Simulation summary

GGA-PBEsol gives TaBa₂LaO₆ (space group C2/m) an average distance from the Ba site to its 4 nearest neighbors of 2.763 Å.